Calculated properties

formula  space group  system  method  Bi–As nearest-neighbour bond length for charge +2 [Å]  displacement of Bi from the lattice site in charge state +2 [Å]
In3AlAs4  P-43m  Bi on Al's site, an ordered alloy  DD-RSH-CAM  2.69  0.00